{"compound": "Li6NCl3", "space_group": "I4/m", "method": "PBEsol+D3(BJ)", "E_f [eV per atom]": -1.45}